r²SCAN predicts that CuAu-ordered GaAlAs2 ((110) plane strained biaxially by +2.4%) has a calculated band gap of 1.18 eV.